film of rhombohedral GeTe(11-20) on orthorhombic Ca₂Si(011) / r²SCAN+rVV10 with HSE06 band edges (remark: this method missed its lab check) / valence offset (film less substrate): 0.25 eV / conduction offset (film less substrate): 0.18 eV
marcasite iron ditelluride in #58 / HSE06+SOC / undoped Seebeck coefficient (600 K): 519 μV/K / undoped Seebeck coefficient (900 K): 373 μV/K
MnNiIr₂ in #119 / r2SCAN / quadrupole coupling size (Ni): 0.344 MHz / highest NQR line (Ni): 0.172 MHz
Sc₆MnSb₂ in #189 / r2SCAN / mean spins by Hirshfeld partitioning (Mn): 3.26 μB
SrLaCrO₄ in #107 / r2SCAN / slowest magnon speed: 0.13 km/s
BaZrGe₂O₇ in #5 / r2SCAN / rms displacement along one axis at 298 K (Ba): 0.090 Å / rms displacement along one axis at 298 K (Zr): 0.066 Å / rms displacement along one axis at 298 K (Ge): 0.067 Å / rms displacement along one axis at 298 K (O): 0.095 Å
Y₃RhIr₂Zn₂Sn in #38 / r2SCAN / field gradient's asymmetry (Rh): 0.07 / field gradient Vzz (Ir): 27.1 ×10²¹ V/m² / field gradient's asymmetry (Ir): 0.37 / quadrupole coupling size (Ir): 535 MHz / highest NQR line (Ir): 273 MHz
RhPd₈Cu₂ in #12 / r²SCAN+SOC / magnetic anisotropy constant: 0.20 MJ/m³ / magnetic anisotropy energy: 0.19 meV per magnetic atom / magnetic anisotropy field: 2.2 T / magnetic hardness parameter: 2.24 / bound on the energy product: 10 kJ/m³
film of CrB₂ on H-terminated diamond(001) / r2SCAN / interface energy: 3.13 J/m²
Mg2Zr3Au3 in P63/mcm / r2SCAN / field gradient Vzz (Au): 8.25 ×10²¹ V/m² / field gradient's asymmetry (Au): 0.72 / quadrupole coupling size (Au): 109 MHz / highest NQR line (Au): 59.1 MHz
Nb₄VS₈ in #194, neutral Nb vacancy defect, Wyckoff position 2b (0, 0, 0.25), in the Nb-rich limit / r2SCAN (remark: ends as V on Nb's site beside a vacancy of V) / defect formation energy: 3.99 eV
a-Co₇₁Zr₉B₂₀ / r2SCAN (remark: a learned potential made the glass; the density missed its lab check) / mean coordination by solid-angle shells: 11.860 / mean bond length by solid-angle shells: 2.463 Å
Y₈C₅ in #12 / r2SCAN / net moment: 0.00 μB per atom
KBe2B3O7 in C2/c, at 600 K / r2SCAN / lattice thermal conductivity (a): 3.5 W/(m K) / lattice thermal conductivity (b): 3.3 W/(m K) / lattice thermal conductivity (c): 1.8 W/(m K)
Sr₂IrN₂ in #139, 193Ir Mössbauer spectrum / r2SCAN / quadrupole splitting (Ir): -11.26 mm/s / field gradient Vzz (Ir): -73.0 ×10²¹ V/m² / field gradient's asymmetry (Ir): 0.00
Sr₃TiIrO₇ in #107 / r2SCAN / field gradient Vzz (Ir): -10.4 ×10²¹ V/m² / field gradient's asymmetry (Ir): 0.00